DFT results

According to r2SCAN on HSE06 geometries, N on O's site next to Ti on Mg's site in MgO (Fm-3m) (charge +2, spin 1/2, about C2v symmetry) has a net spin on all the Mg atoms of 0.04 electrons, a net spin on all the N atoms of 0.71 electrons, a net spin on all the O atoms of 0.27 electrons and a net spin on all the Ti atoms of -0.02 electrons.